Calculated properties

Compound  System  Functional  Remark  Result
third transition state in the aqueous cleavage of the Si-N bond of Si(NH2)(OH)2-N(SiH3)2 (a cluster model of silicon nitride) by OH⁻ with N(CH3)4⁺  3 further explicit waters, etchant at 1 mol/L, its parts already together, associative path; at this point: H transfer  B3LYP-D4/C-PCM  -  Si-N distance (bond to the leaving group) 1.851 Å; magnitude of the imaginary frequency 684 cm-1
a Ga vacancy near the interface of SiO2 on the polar faces of Al0.25Ga0.75N  5.8 Å into the Al0.25Ga0.75N from interface 1, the metal face, (0001), of Al0.25Ga0.75N against SiO2, at a site bonded to 4 N  hybrid DFT (HSE06)  one site in one model; this method missed its lab check  vertical level above valence band of Al0.25Ga0.75N (charge 0 to -1) 2.08 eV; relaxation energy after the vertical transition (charge 0 to -1) 0.57 eV; vertical level above valence band of Al0.25Ga0.75N (charge -1 to 0) 0.94 eV; relaxation energy after the vertical transition (charge -1 to 0) 0.57 eV; mass-weighted displacement ΔQ between the charge states (0/-1) 2.7 amu^½ Å
an intermediate of the gas-phase ligand exchange CuCl + Ga(CH3)3 → Cu(CH3) + Ga(CH3)2Cl  singlet, with both the old and the new bonds  ωB97M-V//ωB97X-D3(BJ)  not checked against measurements  enthalpy at 298 K relative to the separated reactants -125.2 kJ/mol
slab of Si(110) whose top-layer atoms are each capped with one H  etch step Cl2(g) → Cl (on the site's neighbour Si) + Cl (on the site's own Si), with the surface's Si-Si parted (the first reaction of Cl2 near the Si-Si back bond of (*Si)(*SiH)2SiH), 1.25 nm² cell  transition-state theory on HSE06-D3(BJ)//r2SCAN+rVV10  r2SCAN+rVV10 missed its lab check on barriers; another bond may react more easily  log10 of the rate of crossing the barrier in s⁻¹ (from the gas at 1 Torr, per free site, 25 °C) -8.2; log10 of the rate of crossing the barrier in s⁻¹ (from the gas at 1 Torr, per free site, 250 °C) -3.4; log10 of the rate of crossing the barrier in s⁻¹ (from the gas at 1 Torr, per free site, 600 °C) -0.8; log10 of the rate constant of crossing the barrier in s⁻¹ (from the adsorbed state, 25 °C) -1.7; log10 of the rate constant of crossing the barrier in s⁻¹ (from the adsorbed state, 250 °C) 4.3
N on O's site with added H near the interface of amorphous Al2O3 on amorphous InGa3Zn2O8  0.2 Å into the amorphous InGa3Zn2O8 from interface 1  DFT (r2SCAN)  one site in one model; the passivant doesn't stay bonded at the defect; its depth differs with its charge; this method missed its lab check  O-H bond length (charge state +6) 1.005 Å; harmonic O-H stretch wavenumber (charge state +6) 2902 cm-1; anharmonic O-H stretch wavenumber (charge state +6) 2441 cm-1; harmonic O-D stretch wavenumber (charge state +6) 2112 cm-1; anharmonic O-D stretch wavenumber (charge state +6) 1876 cm-1
reaction MoCp(CO)2(NO)* → Mo(cyclo[CCHCHCHCH])(CO)2(NO)* + H* on Mo(321) precovered with 10.8 H per nm²  1.67 nm² cell  harmonic transition-state theory on rev-vdW-DF2  this method missed its lab check on clean surfaces' barriers; may be too fast, as any rise to the separated fragments isn't counted  log10 of the reaction probability per collision from the gas (300 °C, if the layer doesn't block it) 0.0
α-quartz SiO2(10-10) at 7.6 vicinal silanol groups/nm²  etch step (*O)SiF3 + HCl(g) → *OH + SiClF3(g) (HCl breaking the last Si-O back bond; once the site has reacted with 2 HF), 1.31 nm² cell  transition-state theory on rev-vdW-DF2//r2SCAN+rVV10  r2SCAN+rVV10 missed its lab check on barriers; a higher saddle may lie on the way  log10 of the rate of crossing the barrier in s⁻¹ (from the gas at 1 Torr, per free site, 25 °C) -16.4; log10 of the rate of crossing the barrier in s⁻¹ (from the gas at 1 Torr, per free site, 250 °C) -8.6; log10 of the rate of crossing the barrier in s⁻¹ (from the gas at 1 Torr, per free site, 600 °C) -4.4; log10 of the rate constant of crossing the barrier in s⁻¹ (from the adsorbed state, 25 °C) -12.1; log10 of the rate constant of crossing the barrier in s⁻¹ (from the adsorbed state, 250 °C) -1.9; log10 of the rate constant of crossing the barrier in s⁻¹ (from the adsorbed state, 600 °C) 3.6
aqueous cleavage of the Si-O bond of Si(OH)3-OPO(OH)2 (a cluster model of phosphosilicate glass) by HO2⁻ (keeping its O-O bond)  3 further explicit waters, etchant at 1 mol/L, associative path  ωB97M-V/SMD//B3LYP-D4  this method missed its lab check  Gibbs energy of the reactant complex relative to the separated reactants (25 °C) -90.7 kJ/mol; Gibbs energy of the first transition state relative to the separated reactants (Si-O forms and 2 H transfers, 25 °C) -26.6 kJ/mol; Gibbs energy of the intermediate relative to the separated reactants (adduct, 25 °C) -55.4 kJ/mol; Gibbs energy of the second transition state relative to the separated reactants (Si-O breaks, 25 °C) -42.7 kJ/mol; Gibbs energy of the product complex relative to the separated reactants (25 °C) -71.8 kJ/mol
amorphous InGaZnO4 of low density (5.24 g/cm³)  O atom (bonded to 2 In and 2 Zn; 2.87 Å from the defect) at an O vacancy holding one H (charge -1; as H on metal; the missing O was bonded to 2 In and 1 Zn; nearest metals In at 1.5 Å, In at 1.8 Å, Zn at 2.1 Å, Ga at 3.3 Å and Zn at 3.5 Å)  HSE06 on r2SCAN geometries  such values missed their lab check; a learned potential made the glass; it may ionize in a larger cell; metals trap two of the electrons, and in HSE06 such forms are almost never as stable as charge +1  quadrupole coupling C_Q of ¹⁷O -1.18 MHz
non-crystalline In–Ga–Zn oxide with [In]:[Ga]:[Zn] = 3:2:1  Ga atom (bonded to 5 O; 3.06 Å from the defect) at interstitial H (charge -1; as H on metal; nearest metals In at 1.8 Å, Ga at 2.5 Å, Zn at 2.7 Å, In at 3.0 Å and Ga at 3.1 Å)  DFT (r2SCAN)  such values missed their lab check; a learned potential made the glass; usually not the lowest form at this charge  quadrupole coupling C_Q of ⁷¹Ga 26.1 MHz; field-gradient asymmetry η 0.71
pristine rutile TiO2(110)  surface Ti atom (bonded to 5 O, and to O of the adsorbate; 1.3 Å below the adsorbate-free surface's top heavy atom; one of 2 alike) beside reacted HCOOH (split into CHO2 (on Ti) and H (on O)), coverage 0.87 per nm²  HSE06 ΔSCF on r2SCAN+rVV10 geometries  other products may be lower; less sure, as electrons probably drifted into a level that the hole pulls down; less sure for a transition metal in a compound  core-level Ti 2p3/2 binding-energy shift (relative to the substrate's own line) 0.25 eV
Ge(100)-(2×1) surface made up of H–Ge–Ge–SH dimers with all SH groups on one side of the row  band of the S-H stretch of SH bonded to Ge (one mode per cell) at the reacting site before the step S-H* + HfCl4 → S-HfCl3* + HCl, 1.3 nm² cell  DFT-PBEsol  -  mean length of the stretching bonds 1.358 Å
ferroelectric Pca2_1 Hf0.5Zr0.5O2(001) film sandwiched between Ti-terminated TiN(111) electrodes under short-circuit conditions  8 cation planes thick, ordered alloy, rock-salt TiN strained to fit the film, abrupt single-domain model, polarization counted from cubic fluorite, with 1/2 O added and 1/2 H added for each outermost cation at its top interface, polarized away from the top interface, planes counted from the interface that the polarization points away from  r2SCAN+rVV10  not checked against measurements; the film became distorted at an interface  density of states at the Fermi level in cation plane 1 0.046 per eV per cation; density of states at the Fermi level in cation plane 2 0.0052 per eV per cation; density of states at the Fermi level in cation plane 3 0.00064 per eV per cation; density of states at the Fermi level in cation plane 4 0.00034 per eV per cation; density of states at the Fermi level in cation plane 5 0.0019 per eV per cation; density of states at the Fermi level in cation plane 6 0.020 per eV per cation
baddeleyite-type HfO2  Cu at an interstitial site neighboring S substituting for O (Cu_i–S_O), in its lowest form at each charge  DFT (r2SCAN)  not checked against measurements  relaxation volume (charge -1, Fermi level at the valence band top) 22.1 Å³; relaxation volume (charge -1, Fermi level at the conduction band bottom) 21.3 Å³; slope of the formation energy with tensile biaxial strain in the (001) plane (charge -1, Fermi level at the valence band top) -246 meV/%; slope of the formation energy with tensile strain under uniaxial stress along [100] (charge -1, Fermi level at the valence band top) -193 meV/%
the reaction cyclo[C(O)CCH2CHCHCCHCH]* → cyclo[C(O)CCHCHCHCCHCH]* + H* on Rh(100)  -  harmonic transition-state theory on rev-vdW-DF2  this method missed its lab check on barriers  log10 of the forward rate constant in s⁻¹ (200 °C) 6.6; log10 of the forward rate constant in s⁻¹ (300 °C) 7.8; log10 of the forward rate constant in s⁻¹ (400 °C) 8.7; log10 of the backward rate constant in s⁻¹ (300 °C, per site at unit coverages) 5.5
β-Si3N4(0001) surface terminated with 6.0 OH and 6.0 NH per nm²  band of the bend of OH bonded to Si (mixed with the antisymmetric Si-N stretch of NH bonded to two Si; Si-O stretch of OH bonded to Si; 9 modes per cell), 1.5 nm² cell  rev-vdW-DF2  not checked against measurements  infrared intensity (per cell, field normal to the surface) 220 km/mol
clean (110) surface of tungsten  intact adsorbed HNMe2, coverage 0.88 per nm²  r2SCAN on r2SCAN+rVV10 geometries  -  work function with the adsorbate 3.96 eV
shorted thin-film capacitor of wurtzite-structured ZnO(0001) with N-terminated HfN(111) as top and bottom electrodes  8 cation planes thick, rock-salt HfN strained to fit the film, abrupt single-domain model  r2SCAN+rVV10  the same calculation in HSE06 missed its lab check; an electrode reconstructed; sensitive to the k-mesh; carriers spilled into the film in r2SCAN+rVV10, so barriers and fields reflect a pinned band edge, not the interface  electron barrier (interface that the polarization points away from) -1.27 eV; electron barrier (interface that the polarization points toward) -0.34 eV; hole barrier (interface that the polarization points away from) 2.45 eV; hole barrier (interface that the polarization points toward) 1.53 eV
La:HfO2 in the antipolar Pbca phase, 12.5 cation% La, with compensating V_O on 3.12% of O sites  clamped to the polar phase's (001) plane at -2% biaxial strain, in its own lowest orientation, one quasi-random Hf28La4O62 cell  r2SCAN+rVV10  -  volume per cation site 34.13 Å³; mean in-plane stress (positive if tensile) -1.3 GPa
gaseous Al(GeH2CH3)(CH3)Cl  -  ωB97X-D3(BJ)  -  dipole moment 1.28 D
amorphous In-Ga-O with In:Ga = 1:2  O atom (of a hydroxyl; neighbours Ga at 1.90 Å (which has 4 O), Ga at 2.15 Å (6 O), In at 2.59 Å (5 O); H at 0.986 Å; 0.99 Å from the defect) at interstitial H (charge +1; as a hydroxyl; nearest metals Ga at 2.3 Å, Ga at 2.7 Å, In at 2.7 Å, Ga at 2.8 Å and Ga at 2.9 Å), 1 eV broadening, energy scale calibrated to ZnO's measured peak  r2SCAN with a full core hole  such values missed their lab check; a learned potential made the glass; includes a lasting rearrangement of the glass  onset of the O K-edge absorption (where the cross-section reaches 0.25 Mb) 533.58 eV; centroid of the O K-edge absorption (over 528 to 548 eV) 539.66 eV; peak energy of the O K-edge absorption (1st of 2 peaks) 535.1 eV; peak energy of the O K-edge absorption (2nd of 2 peaks) 540.2 eV
Pca2₁ Hf0.75Zr0.25O2 with 3.12% Mg on cation sites, compensated by vacancies on 1.56% of O sites  stress-free, one quasi-random Hf23Zr8MgO63 cell, uniform polarization reversal with the polar and spacer layers swapping roles  DFT (r2SCAN)  the same calculation in r2SCAN+rVV10 missed its lab check; another path to the same state is lower; real films switch at far lower fields  intrinsic coercive field from the path's steepest slope (forward) 14.6 MV/cm; intrinsic coercive field from the path's steepest slope (backward) 11.8 MV/cm
Ru(CO)4 adsorbed on Ru/Si-terminated CsCl-type RuSi(110) precovered with 4.1 CO per nm²  0.97 nm² cell  rev-vdW-DF2  this method missed its lab check on clean surfaces; it may split as it lands  adsorption energy (negative if bound) -3.11 eV; change in adsorption energy from the clean surface (positive if weaker) 0.23 eV
reaction Zr(CH3O)(MeCp)2(CH3)* → Zr(CH3O)(MeCp)2* + CH3* on Si-terminated ZrSi2(021) (axes c < a < b)  -  RPBE//rev-vdW-DF2  this method puts whole depositions too far uphill  reaction energy (each species adsorbed separately) -0.54 eV